Simulation summary

Q: What does our DFT code (r²SCAN) give for Si_(1−x)Ge_x (x = 30%) doped with 10^15.4 cm⁻³ Zn and grown at 700 °C (remark: an upper limit)?
A: The base-10 logarithm of the compensating charge per cubic centimeter is 12.

Task: estimate the DFT code (r²SCAN) result for BAs, doped with 10^19.34 cm⁻³ Be, grown at 900 °C with anion share 1 and 10^0 bar of hydrogen (remark: an upper limit).
Answer: base-10 logarithm of the compensating charge per cubic centimeter 12

Q: What does VASP (PBEsol with hybrid band edges) give for WS2 doped to 10^19.7 cm⁻³ with tantalum, grown at 675 °C in 10^−0.5 bar of hydrogen with the anion chemical potential a fraction 0.6 of the way from the anion-poor to the anion-rich limit, and subsequently annealed at 650 °C (remark: hydrogen from H2 or its compound with the anion, whichever gives it the lower chemical potential; an upper limit)?
A: The base-10 logarithm of the compensating charge per cubic centimeter is 12.

Q: What does HSE06 defect energies with mass action give for (P, O)-codoped MoS2 (10^19.2 and 10^16.6 cm⁻³, respectively) grown at 1100 °C with anion share 0.55 under a hydrogen partial pressure of 10^−4 bar and post-annealed at 600 °C (remark: hydrogen from H2 or its compound with the anion, whichever gives it the lower chemical potential; an upper limit)?
A: The base-10 logarithm of the compensating charge per cubic centimeter is 12.

Q: What does VASP (PBEsol with hybrid band edges) give for a crystal of Cu2O grown at anion share 1 and a temperature of 600 °C, with magnesium doping of 10^15 per cm³?
A: The base-10 logarithm of the compensating charge per cubic centimeter is 18.15.

Task: estimate the VASP (PBEsol with hybrid band edges) result for a crystal of WSe2 grown at anion share 0.7 and a temperature of 480 °C, with niobium doping of 10^20.3 per cm³ (remark: an upper limit).
Answer: base-10 logarithm of the compensating charge per cubic centimeter 12

Task: estimate the VASP (PBEsol with hybrid band edges) result for Si with 5% Ge, doped with 10^19.23 cm⁻³ B, grown at 900 °C (remark: an upper limit).
Answer: base-10 logarithm of the compensating charge per cubic centimeter 12

Q: What does HSE (33% exact exchange) defect energies in mass action give for a crystal of GaSb grown at anion share 0.45 and a temperature of 525 °C, with cadmium doping of 10^19 per cm³ (remark: an upper limit)?
A: The base-10 logarithm of the compensating charge per cubic centimeter is 12.

Task: estimate the DFT code (r²SCAN) result for WSe2 with a WS2 content of 30% and niobium doping of 10^20.62 cm⁻³, for a growth temperature of 950 °C and an anion share of 0.7 (remark: an upper limit).
Answer: base-10 logarithm of the compensating charge per cubic centimeter 12

Task: estimate the HSE (25% exact exchange in Si, 33% in Ge) defect energies in mass action result for a crystal of silicon grown at 950 °C with gallium impurities at a density of 10^18.8 cm⁻³ (remark: an upper limit).
Answer: base-10 logarithm of the compensating charge per cubic centimeter 12

Task: estimate the DFT code (r²SCAN) result for a crystal of GaSb grown at anion share 0.5 and a temperature of 450 °C, with beryllium doping of 10^18.85 per cm³ (remark: an upper limit).
Answer: base-10 logarithm of the compensating charge per cubic centimeter 12

Q: What does VASP (PBEsol) give for a crystal of germanium grown at 850 °C with gallium impurities at a density of 10^20.03 cm⁻³ (remark: an upper limit)?
A: The base-10 logarithm of the compensating charge per cubic centimeter is 12.